Computed values

transition-state theory on r²SCAN+rVV10 run on vitreous SiO2, reaction Si-O + H2S → Si-SH + H-O of one molecule with one Si-O bond, for one 1.64 Å Si–O bond chosen for its low-energy transition state, attacked Si coordinated by 4 O, leaving O by 2 Si, Si–O–Si angle 128° (remark: not checked against measurements; a learned potential made the glass; no tunnelling or back reaction) finished: log10 of the prefactor in s⁻¹ (including the zero-point term, 25 °C) = 13.6, log10 of the rate constant in s⁻¹ (once the molecule is beside the bond, 400 °C) = 2.3, log10 of the rate per bond in s⁻¹ (in equilibrium with the gas at 1 bar, 400 °C) = -2.6, log10 of the prefactor in s⁻¹ (including the zero-point term, 400 °C) = 12.9, log10 of the rate constant in s⁻¹ (once the molecule is beside the bond, 900 °C) = 6.6, log10 of the rate per bond in s⁻¹ (in equilibrium with the gas at 1 bar, 900 °C) = 0.9
transition-state theory on r²SCAN+rVV10 run on vitreous CaMgSi2O6, reaction Ca-O + H2O → Ca-OH + H-O of one molecule with one Ca-O bond, at one 2.36 Å bond picked as typical, with the attacked Ca bonded to 6 O, and the leaving O to 1 Si, 1 Mg and 1 Ca at angles of 104° and 129° to the bond (remark: not checked against measurements; a learned potential made the glass; other bonds change too; the attacked bond doesn't fully break; no tunnelling or back reaction) finished: log10 of the prefactor in s⁻¹ (including the zero-point term, 25 °C) = 12.9, log10 of the prefactor in s⁻¹ (including the zero-point term, 400 °C) = 12.8, log10 of the prefactor in s⁻¹ (including the zero-point term, 900 °C) = 12.8
transition-state theory on r²SCAN+rVV10 run on amorphous MgAl2O4, reaction Mg-O + H2O → Mg-OH + H-O of one molecule with one Mg-O bond, at one 2.14 Å bond picked for a low product, with the attacked Mg bonded to 5 O, and the leaving O to 2 Al and 2 Mg at angles of 106°, 116° and 130° to the bond (remark: not checked against measurements; a learned potential made the glass; other bonds change too; no tunnelling or back reaction) finished: log10 of the prefactor in s⁻¹ (including the zero-point term, 25 °C) = 12.7, log10 of the prefactor in s⁻¹ (including the zero-point term, 400 °C) = 12.9, log10 of the prefactor in s⁻¹ (including the zero-point term, 900 °C) = 13.0
transition-state theory on r²SCAN+rVV10 run on porous organosilicate glass (SiCOH) with a CH3:Si ratio of 2:3 (Si27C18O45H54 model), reaction Si-O + HCl → Si-Cl + H-O of one molecule with one Si-O bond, single site chosen for a low-energy transition state: bond length 1.64 Å, Si under attack with 3 O and 1 C neighbors, departing O with 2 Si neighbors and a bond angle of 133° (remark: not checked against measurements; the glass is a bond-switching model; rough, as the saddle's unstable mode wasn't resolved; a higher saddle may lie on the way; no tunnelling or back reaction) finished: log10 of the prefactor in s⁻¹ (including the zero-point term, 900 °C) = 11.2
transition-state theory on r²SCAN+rVV10 run on Si32P4O74 supercell representing PSG with Si/P = 8, reaction P-O + H2O → P-OH + H-O of one molecule with one P-O bond, attack on P in one PO4 unit, breaking a representative 1.57 Å bond to the O that bridges 1 P and 1 Si at 132° (remark: not checked against measurements; the glass is a bond-switching model; the highest of 2 saddles; the H passes by way of another atom; a higher saddle may lie on the way; no tunnelling or back reaction) finished: log10 of the prefactor in s⁻¹ (including the zero-point term, 25 °C) = 13.2, log10 of the rate constant in s⁻¹ (once the molecule is beside the bond, 400 °C) = -3.8, log10 of the rate per bond in s⁻¹ (in equilibrium with the gas at 1 bar, 400 °C) = -6.4, log10 of the prefactor in s⁻¹ (including the zero-point term, 400 °C) = 12.3, log10 of the rate constant in s⁻¹ (once the molecule is beside the bond, 900 °C) = 2.7, log10 of the rate per bond in s⁻¹ (in equilibrium with the gas at 1 bar, 900 °C) = -1.5
transition-state theory on r²SCAN+rVV10 run on SiN:H (amorphous, H content 20 at.%, model Si44N62H26), reaction Si-H + H2S → Si-SH + H2 of one molecule with one Si-H bond, single site chosen for low product energy, bond length: 1.48 Å, attacked Si coordination: 1 H + 3 N, leaving H coordination: 1 Si (remark: not checked against measurements; the glass is a bond-switching model; no tunnelling or back reaction) finished: log10 of the prefactor in s⁻¹ (including the zero-point term, 25 °C) = 13.3, log10 of the rate constant in s⁻¹ (once the molecule is beside the bond, 400 °C) = -2.5, log10 of the rate per bond in s⁻¹ (in equilibrium with the gas at 1 bar, 400 °C) = -4.3, log10 of the prefactor in s⁻¹ (including the zero-point term, 400 °C) = 12.4, log10 of the rate constant in s⁻¹ (once the molecule is beside the bond, 900 °C) = 3.6, log10 of the rate per bond in s⁻¹ (in equilibrium with the gas at 1 bar, 900 °C) = 0.1
transition-state theory on r²SCAN+rVV10 run on amorphous SiCN:H with a hydrogen content of 39 at.% (simulation cell Si36N22C28H54), reaction Si-H + HF → Si-F + H2 of one molecule with one Si-H bond, r(Si–H) = 1.49 Å, one bond selected for low ETS, attacked Si CN = 1 (H) + 2 (N) + 1 (C), leaving H CN = 1 (Si) (remark: not checked against measurements; the glass is a bond-switching model; other bonds change too; the highest of 2 saddles; rough, as the saddle's unstable mode wasn't resolved; no tunnelling or back reaction) finished: log10 of the prefactor in s⁻¹ (including the zero-point term, 900 °C) = 12.8
transition-state theory on r²SCAN+rVV10 run on amorphous hydrogenated silicon-rich nitride (SiN:H) with 13 atomic percent hydrogen (simulation cell Si52N56H16), reaction Si-N + HF → Si-F + H-N of one molecule with one Si-N bond, at one 1.79 Å bond picked for a low product, with the attacked Si bonded to 3 N and 1 Si, and the leaving N to 3 Si at angles of 111° and 128° to the bond (remark: not checked against measurements; the glass is a bond-switching model; the highest of 2 saddles; no tunnelling or back reaction) finished: log10 of the prefactor in s⁻¹ (including the zero-point term, 900 °C) = 12.6
transition-state theory on r²SCAN+rVV10 run on vitreous Si4O5N2, reaction Si-N + H2O → Si-OH + H-N of one molecule with one Si-N bond, attack at Si bearing 3 O and 1 N, one 1.76 Å bond chosen as representative, leaving N attached to 3 Si with its other bonds 111° and 119° from it (remark: not checked against measurements; a learned potential made the glass; the highest of 2 saddles; no tunnelling or back reaction) finished: log10 of the prefactor in s⁻¹ (including the zero-point term, 900 °C) = 11.7
transition-state theory on r²SCAN+rVV10 run on a-SiC:H (42 at.% H, Si40C44H60), reaction Si-H + H2 → Si-H + H2 of one molecule with one Si-H bond, for a single 1.48 Å bond judged typical, the attacked silicon binding hydrogen at 1.48 Å and three carbon atoms at 1.85, 1.87 and 1.89 Å, the leaving hydrogen binding 1 Si (remark: not checked against measurements; the glass is a bond-switching model; other bonds change too; no tunnelling or back reaction) finished: log10 of the prefactor in s⁻¹ (including the zero-point term, 900 °C) = 10.2
transition-state theory on r²SCAN+rVV10 run on SiOCN (amorphous, 11 at% H, model formula Si40O40N18C10H14), reaction Si-O + H2O → Si-OH + H-O of one molecule with one Si-O bond, at a representative 1.66 Å Si–O bond, attacked Si coordinated by 2 O, 1 N and 1 C, leaving O by 2 Si, Si–O–Si angle 120° (remark: not checked against measurements; the glass is a bond-switching model; the attacked bond doesn't fully break; no tunnelling or back reaction) finished: log10 of the prefactor in s⁻¹ (including the zero-point term, 900 °C) = 11.8
transition-state theory on r²SCAN+rVV10 run on fluorine-doped silicate glass (SiOF) with 7 at% F (Si36F8O68 supercell), reaction Si-F + HF → Si-F + HF of one molecule with one Si-F bond, single site chosen for low product energy, bond length: 1.59 Å, attacked Si coordination: 1 F + 3 O, leaving F coordination: 1 Si (remark: not checked against measurements; the glass is a bond-switching model; no tunnelling or back reaction) finished: log10 of the prefactor in s⁻¹ (including the zero-point term, 900 °C) = 12.2
transition-state theory on r²SCAN+rVV10 run on Si22C22O33H66 model of organosilicate glass (SiCOH) with a methyl-to-silicon ratio of 1, reaction Si-O + HBr → Si-Br + H-O of one molecule with one Si-O bond, at one 1.65 Å bond selected for a low product energy, attacked Si coordinated by 3 O and 1 C, leaving O by 2 Si, Si–O–Si angle 128° (remark: not checked against measurements; the glass is a bond-switching model; rough, as the saddle's unstable mode wasn't resolved; no tunnelling or back reaction) finished: log10 of the prefactor in s⁻¹ (including the zero-point term, 25 °C) = 10.6, log10 of the rate constant in s⁻¹ (once the molecule is beside the bond, 400 °C) = 1.8, log10 of the rate per bond in s⁻¹ (in equilibrium with the gas at 1 bar, 400 °C) = -4.1, log10 of the prefactor in s⁻¹ (including the zero-point term, 400 °C) = 11.2, log10 of the rate constant in s⁻¹ (once the molecule is beside the bond, 900 °C) = 6.0, log10 of the rate per bond in s⁻¹ (in equilibrium with the gas at 1 bar, 900 °C) = -0.1
transition-state theory on r²SCAN+rVV10 run on SiOₓ (amorphous, x = 1.5, cell formula Si44O66), reaction Si-Si + NH3 → Si-NH2 + H-Si of one molecule with one Si-Si bond, at one 2.36 Å bond picked for a low product, with the attacked Si bonded to 2 O and 2 Si, and the leaving Si to 2 O and 2 Si at angles of 97°, 115° and 117° to the bond (remark: not checked against measurements; the glass is a bond-switching model; other bonds change too; no tunnelling or back reaction) finished: log10 of the prefactor in s⁻¹ (including the zero-point term, 900 °C) = 13.1
transition-state theory on r²SCAN+rVV10 run on borosilicate glass (BSG) with 4 B atoms per 15 Si atoms (Si30B8O72 cell), reaction B-O + H2O → B-OH + H-O of one molecule with one B-O bond, attack on B in one BO3 unit, breaking a representative 1.36 Å bond to the O that bridges 1 B and 1 Si at 150° (remark: not checked against measurements; the glass is a bond-switching model; no tunnelling or back reaction) finished: log10 of the prefactor in s⁻¹ (including the zero-point term, 900 °C) = 13.4
transition-state theory on r²SCAN+rVV10 run on vitreous Si2N2O, reaction Si-N + H2 → Si-H + H-N of one molecule with one Si-N bond, attack at Si bearing 1 O and 3 N, one 1.75 Å bond chosen as representative, leaving N attached to 3 Si with its other bonds 119° and 132° from it (remark: not checked against measurements; a learned potential made the glass; other bonds change too; the highest of 2 saddles; no tunnelling or back reaction) finished: log10 of the prefactor in s⁻¹ (including the zero-point term, 900 °C) = 12.1
transition-state theory on r²SCAN+rVV10 run on amorphous silicon oxycarbide with 9% C and no H (modelled as Si42C10O64), reaction Si-O + H2O → Si-OH + H-O of one molecule with one Si-O bond, at one 1.68 Å bond picked for a low transition state and for a low product, with the attacked Si bonded to 3 O and 1 C, and the leaving O to 2 Si at an angle of 125° to the bond (remark: not checked against measurements; the glass is a bond-switching model; no tunnelling or back reaction) finished: log10 of the prefactor in s⁻¹ (including the zero-point term, 900 °C) = 11.0
transition-state theory on r²SCAN+rVV10 run on OSG network (SiCOH) of composition Si32C16O48H32 whose bridging units are 25% CH2, reaction Si-C + H2 → Si-H + H-C of one molecule with one Si-C bond, a single 1.86 Å bond, picked for its low TS energy, between the attacked Si (bound to 1 O, 3 C) and the leaving C (bound to 2 H, 2 Si, angles to the bond 99°, 107°, 132°) (remark: not checked against measurements; the glass is a bond-switching model; other bonds change too; no tunnelling or back reaction) finished: log10 of the prefactor in s⁻¹ (including the zero-point term, 900 °C) = 11.7
transition-state theory on r²SCAN+rVV10 run on vitreous GeO2, reaction Ge-O + HF → Ge-F + H-O of one molecule with one Ge-O bond, for one 1.76 Å Ge–O bond chosen for its low-energy transition state, attacked Ge coordinated by 4 O, leaving O by 2 Ge, Ge–O–Ge angle 110° (remark: not checked against measurements; a learned potential made the glass; other bonds change too; the attacked bond doesn't fully break; no tunnelling or back reaction) finished: log10 of the prefactor in s⁻¹ (including the zero-point term, 900 °C) = 13.3
transition-state theory on r²SCAN+rVV10 run on borophosphosilicate glass with three B and two P to 14 Si (modelled as Si28B6P4O75), reaction B-O + H2 → B-H + H-O of one molecule with one B-O bond, at one 1.37 Å bond picked for a low transition state, with the attacked B bonded to 3 O, and the leaving O to 1 B and 1 Si at an angle of 129° to the bond (remark: not checked against measurements; the glass is a bond-switching model; the highest of 2 saddles; no tunnelling or back reaction) finished: log10 of the prefactor in s⁻¹ (including the zero-point term, 25 °C) = 12.9, log10 of the rate constant in s⁻¹ (once the molecule is beside the bond, 400 °C) = 2.2, log10 of the rate per bond in s⁻¹ (in equilibrium with the gas at 1 bar, 400 °C) = -7.2, log10 of the prefactor in s⁻¹ (including the zero-point term, 400 °C) = 12.4, log10 of the rate constant in s⁻¹ (once the molecule is beside the bond, 900 °C) = 6.3, log10 of the rate per bond in s⁻¹ (in equilibrium with the gas at 1 bar, 900 °C) = -1.4
transition-state theory on r²SCAN+rVV10 run on SiBCN (amorphous, 8 at% H, model formula Si28B24N54C8H10), reaction B-C + NH3 → B-NH2 + H-C of one molecule with one B-C bond, for a single site chosen for its low-energy transition state, bond length 1.72 Å, the B under attack bound to 1 N and 2 C and the departing C to 4 B, B–C–B angles to the bond 87°, 109° and 119° (remark: not checked against measurements; the glass is a bond-switching model; no tunnelling or back reaction) finished: log10 of the prefactor in s⁻¹ (including the zero-point term, 25 °C) = 14.9, log10 of the prefactor in s⁻¹ (including the zero-point term, 400 °C) = 13.9, log10 of the prefactor in s⁻¹ (including the zero-point term, 900 °C) = 13.7
transition-state theory on r²SCAN+rVV10 run on vitreous GeS2, reaction Ge-S + HF → Ge-F + H-S of one molecule with one Ge-S bond, for one 2.35 Å Ge–S bond chosen for its low-energy transition state, attacked Ge coordinated by 2 S, leaving S by 2 Ge, Ge–S–Ge angle 83° (remark: not checked against measurements; a learned potential made the glass; the attacked bond doesn't fully break; no tunnelling or back reaction) finished: log10 of the prefactor in s⁻¹ (including the zero-point term, 900 °C) = 13.0
transition-state theory on r²SCAN+rVV10 run on vitreous Si3N4, reaction Si-N + H2S → Si-SH + H-N of one molecule with one Si-N bond, attack on Si bonded to 4 N, cleaving one typical 1.65 Å bond to N that bridges 2 Si at 129° (remark: not checked against measurements; a learned potential made the glass; other bonds change too; the highest of 2 saddles; the attacked bond doesn't fully break; the search may have missed a lower form; no tunnelling or back reaction) finished: log10 of the prefactor in s⁻¹ (including the zero-point term, 25 °C) = 13.0, log10 of the rate constant in s⁻¹ (once the molecule is beside the bond, 400 °C) = 7.4, log10 of the rate per bond in s⁻¹ (in equilibrium with the gas at 1 bar, 400 °C) = -32.8, log10 of the prefactor in s⁻¹ (including the zero-point term, 400 °C) = 12.8, log10 of the rate constant in s⁻¹ (once the molecule is beside the bond, 900 °C) = 9.6, log10 of the rate per bond in s⁻¹ (in equilibrium with the gas at 1 bar, 900 °C) = -17.2
transition-state theory on r²SCAN+rVV10 run on amorphous HfSiO4, reaction Si-O + H2O → Si-OH + H-O of one molecule with one Si-O bond, at one 1.65 Å bond picked for a low transition state, with the attacked Si bonded to 4 O, and the leaving O to 1 Si and 2 Hf at angles of 102° and 127° to the bond (remark: not checked against measurements; a learned potential made the glass; other bonds change too; the highest of 2 saddles; includes the molecule's move from another atom, where it may react more easily; rough, as the saddle's unstable mode wasn't resolved; the attacked bond doesn't fully break; a higher saddle may lie on the way; no tunnelling or back reaction) finished: log10 of the prefactor in s⁻¹ (including the zero-point term, 25 °C) = 13.1, log10 of the prefactor in s⁻¹ (including the zero-point term, 400 °C) = 13.0, log10 of the prefactor in s⁻¹ (including the zero-point term, 900 °C) = 13.0
transition-state theory on r²SCAN+rVV10 run on vitreous GeSe2, reaction Se-Se + HF → Se-F + H-Se of one molecule with one Se-Se bond, at one 2.41 Å bond picked for a low transition state and for a low product, with the attacked Se bonded to 1 Ge and 1 Se, and the leaving Se to 1 Ge and 1 Se at an angle of 86° to the bond (remark: not checked against measurements; a learned potential made the glass; no tunnelling or back reaction) finished: log10 of the prefactor in s⁻¹ (including the zero-point term, 900 °C) = 11.4
transition-state theory on r²SCAN+rVV10 run on low-k organosilicate glass (SiCOH) with a 1:3 CH3:Si ratio (Si30C10O55H30 supercell), reaction Si-CH3 + HCl → Si-Cl + CH4 of one molecule with one Si-CH3 bond, at a typical Si–C linkage of 1.83 Å, target Si bonded to 3 O and 1 C, leaving C to 3 H and 1 Si, with Si–C–X angles of 109°, 111° and 112° (remark: not checked against measurements; the glass is a bond-switching model; no tunnelling or back reaction) finished: log10 of the prefactor in s⁻¹ (including the zero-point term, 25 °C) = 12.5, log10 of the rate constant in s⁻¹ (once the molecule is beside the bond, 400 °C) = -2.3, log10 of the rate per bond in s⁻¹ (in equilibrium with the gas at 1 bar, 400 °C) = -7.9, log10 of the prefactor in s⁻¹ (including the zero-point term, 400 °C) = 12.5, log10 of the rate constant in s⁻¹ (once the molecule is beside the bond, 900 °C) = 4.0, log10 of the rate per bond in s⁻¹ (in equilibrium with the gas at 1 bar, 900 °C) = -2.1